Computed values

formula  symmetry  case  functional  remark  result  measured
tetragonal SnMnSb2  I-42d  -  r2SCAN+rVV10  -  mean atomic volume 33 Å^3/atom  -
tetragonal SnAlAgS4  I-4  (100) facet  DFT (r2SCAN)  -  surface energy σ 0.5 J/m²  -
hexagonal ReTaSi4  P6422  -  DFT (r2SCAN)  -  mean atomic volume 14 Å^3/atom  -
monoclinic Mg2KPTe  C2/m  -  hybrid DFT (HSE06)  -  calculated minimum direct band gap 2.80 eV  -
tetragonal Al7Ga8YAs16  I-42m  (101) facet  DFT (r2SCAN)  -  surface energy σ 0.7 J/m²  -
tetragonal ThBi2O4I2  I4/mmm  -  r2SCAN+rVV10  -  magnetization M 0.0 μB per atom  -
monoclinic Na4GeNb2TeO12  C2/m  -  DFT (r2SCAN)  -  magnetization M 0.0 μB per atom  -
monoclinic Al2Ag2TeS3  C2  neutral v_S defect  hybrid DFT (HSE06)  -  change in net magnetic moment per vacancy 0.00 μ_B  -
rhombohedral NbAlCa2O6  R3  -  hybrid DFT (HSE06)  -  calculated minimum direct band gap 5.47 eV  -
monoclinic Sc4Ni5Mg10O21  C2/c  -  r2SCAN+U  -  density 4.38 g/cm^3; E_hull (compound itself excluded from the hull) 49 meV per atom  -
B7C2N7  Cm  -  DFT (r2SCAN)  -  modulus of rigidity (G) 95 GPa; modulus of elasticity 229 GPa  -
Sr4ZrGe3O12  Im-3m  ion: O, by: vacancy, directions: 3  a search for hops corrected in HSE06 (with a learned potential, which alone relaxed some or all structures)  -  V_O diffusion barrier E_mig for transport in all three directions at the HSE06 level 0.11 eV  -
trigonal Co4KSi8  P-3m1  -  DFT (r2SCAN)  -  formation energy per atom -0.3 eV atom⁻¹  -
Ti2Co2SnTe  I-42d  (102) surface, no spin  DFT (r2SCAN)  -  surface energy σ 1.9 J/m²  -
hexagonal InBiLa2N2  P63mc  -  hybrid DFT (HSE06)  -  calculated E_g 0.1 eV  -
monoclinic Ba3PO2N2H  C2/c  (111) facet  DFT (r2SCAN)  about 1.7 eV more on a face of like energy  IE (semilocal DFT) 1.90 eV; semilocal electron affinity χ = E_vac − E_C -1.05 eV  -
cubic La3KB24  Im-3m  -  DFT (r2SCAN)  -  density 4.11 g/cm^3; E_hull (compound itself excluded from the hull) -10 meV per atom; atomisation energy per atom 6.30 eV atom⁻¹; density of states at the Fermi level 0.08 per eV per atom  -
orthorhombic SnIn2CdN4  Pmn21  -  r2SCAN+rVV10  -  density 6.94 g/cm^3; E_hull (compound itself excluded from the hull) 37 meV per atom; atomisation energy per atom 3.69 eV atom⁻¹  -
Sr4GeSi  P4/mmm  (101) surface  DFT (r2SCAN)  on (101), N next to Sr, H to Si and Sr  dissociation barrier of adsorbed NH3 (r2SCAN) 0.68 eV; r²SCAN transition state energy for dissociative chemisorption of NH3 0 eV; NH3 dissociated-state energy with the fragments next to each other (r2SCAN meta-GGA) -0.91 eV  -
cubic samarium nitride  Fm-3m  no spin  DFT (r2SCAN)  -  density 8.46 g/cm^3  SmN (Fm-3m): density = 8.5 g/cm³
orthorhombic Al2YGdO6  Pmn21  -  DFT (r2SCAN)  -  modulus of rigidity (G) 124 GPa; modulus of elasticity 309 GPa  -
Y23Fe8SbO48  P1  -  r2SCANh  -  mean atomic volume 13 Å^3/atom  -
monoclinic Al8Mo2W  C2/m  -  DFT (r2SCAN)  -  calculated E_g 0.0 eV  -
MgAl4SiAs6  I-42d  (106) surface  DFT (r2SCAN)  -  surface energy σ 0.8 J/m²  -